First-principles data

With r2SCAN+rVV10, we obtain for P42/nmc-phase ZrO2 with 6.25% Y and 3.12% Ti cation substitution, compensated by vacancies on 1.56% of the O sites (zero pressure, one Zr29Y2TiO63 SQS) a density of 5.989 g/cm3 and an effective polar phonon frequency ω_eff of 239 1/cm.

With DFT (PBEsol), we obtain for randomly placed Si atoms on Mo sites in MoSi2 (I4/mmm) (5.8 per 100 lattice sites, or 17% of the Mo sites) a density of 5.74 g/cm3 and a ΔV/V_0 vs. the defect-free crystal with equal site count (uncertainty ≥ 0.5 percentage points) of 1.9 %.

With r2SCAN+rVV10, we obtain for P21/c Hf0.5Zr0.5O2 with 3.12% of the cations replaced by Ba, charge-balanced by O vacancies at 1.56% site concentration (epitaxial constraint: polar phase (001), biaxial strain -3%, orientation of lowest energy for this phase, 1 SQS, Zr16Hf15BaO63) a density of 8.186 g/cm3 and an effective polar phonon frequency ω_eff of 364 1/cm.

With r2SCAN+rVV10, we obtain for tetragonal P42/nmc HfO2 with Al and Nb substituting 6.25% and 6.25% of the cations, respectively (epitaxial constraint: polar phase (001), biaxial strain -2%, orientation of lowest energy for this phase, 1 SQS, Hf28Al2Nb2O64) (remark: the tetragonal cell is distorted, and is tetragonal only on average) a density of 9.890 g/cm3 and an effective polar phonon frequency ω_eff of 261 1/cm.

Calculations on tetragonal (P42/nmc) Hf0.5Zr0.5O2 with Er on 6.25% of the cation sites and compensating vacancies on 1.56% of the O sites (clamped to the polar phase's (001) plane at +2% biaxial strain, in its own lowest orientation, one quasi-random Hf15Zr15Er2O63 cell) with r2SCAN+rVV10 (remark: the tetragonal cell is distorted, and is tetragonal only on average) yield a density of 7.945 g/cm3 and an effective polar phonon frequency ω_eff of 343 1/cm.

Calculations on tetragonal (P42/nmc) Hf0.5Zr0.5O2 with uncompensated vacancies on 4.69% of the O sites (stress-free, one quasi-random Hf16Zr16O61 cell) with r2SCAN+rVV10 yield a density of 8.308 g/cm3 and an effective polar phonon frequency ω_eff of 184 1/cm.

Calculations on ZrO2:Ti (6.25 cat%) in the monoclinic P21/c phase (zero pressure, one Zr30Ti2O64 SQS) with r2SCAN+rVV10 yield a density of 5.766 g/cm3 and an effective polar phonon frequency ω_eff of 342 1/cm.

With r2SCAN+rVV10, we obtain for tetragonal (P42/nmc) HfO2 with Ca on 3.12% of the cation sites and Nb on 6.25% of the cation sites (stress-free, one quasi-random Hf29Nb2CaO64 cell) (remark: the tetragonal cell is distorted, and is tetragonal only on average) a density of 10.071 g/cm3 and an effective polar phonon frequency ω_eff of 262 1/cm.

Calculations on amorphous Ti35Al15N50 with r2SCAN meta-GGA (remark: not checked against measurements; a learned potential made the glass) yield a density of 4.16 g/cm³ and a rough bulk modulus of 170 GPa.

Calculations on P21/c Hf0.5Zr0.5O2 with 6.25% of the cations replaced by La, charge-balanced by O vacancies at 1.56% site concentration (epitaxial constraint: polar phase (001), biaxial strain +1%, orientation of lowest energy for this phase, 1 SQS, Hf15Zr15La2O63) with r2SCAN+rVV10 yield a density of 7.827 g/cm3 and an effective polar phonon frequency ω_eff of 324 1/cm.

Calculations on the noncentrosymmetric orthorhombic Pca2₁ polymorph of Hf0.25Zr0.75O2 (zero pressure, one Zr24Hf8O64 SQS) with r2SCAN+rVV10 yield a density of 7.148 g/cm3 and an effective polar phonon frequency ω_eff of 309 1/cm.

With r2SCAN+rVV10, we obtain for m-HfO2 (P21/c) (under no external stress) a density of 10.206 g/cm3 and an effective polar phonon frequency ω_eff of 346 1/cm.